| Formula | System | Theory | Remark | Mean number of cations bound to N | Mean bond length of N [Å] | Mean Bader charge of N [e] | Shortest distance from N to O vacancy [Å] | Shortest distance from N to N [Å] | Shortest distance from O vacancy to N [Å] |
|---|---|---|---|---|---|---|---|---|---|
| a free-standing (0001) film of 7 cation layers cut from wurtzite (P63mc) ZnO | 2×2 cell, with 2 × (OH⁻ added on the positive face and H⁺ added on the negative face), doped with 2 N for O and 1 O vacancy per 36 Å² cell, dopants in the middle layers | r²SCAN+rVV10 | not checked against measurements | 4 | 1.920 | -1.41 | 3.18 | 3.18 | 3.18 |